Simulation summary

[MACE-MPA-0 (machine-learned potential)] NbMo2CrN4 (space group P-3m1): elastic stiffness coefficient c44 = 152.4 GPa, ν_H = 0.306, speed of sound (longitudinal, polycrystalline) = 8.626 km/s, transverse sound velocity v_t of the polycrystalline aggregate = 4.561 km/s, Debye temperature Θ_D from the average sound velocity = 707.4 K
[r²SCAN] HfZrVN₃ (space group P3m1), biaxially strained by -2.4% in the (0001) plane, cell otherwise fixed (remark: doubtful): DOS near E_F (about ±0.2 eV) = 0.455 states/eV per atom, strain-induced change in total energy = 25.26 meV/atom, mean in-plane stress σ_∥ (positive = tensile) = -16.30 GPa
[MACE-MPA-0 (machine-learned potential)] Mg₃Zr₃Tl₂ (space group Amm2): E_form = -0.03 eV atom⁻¹
[GGA-PBEsol] SnSiGe2 (space group Cm): calculated band gap E_g = 0.00 eV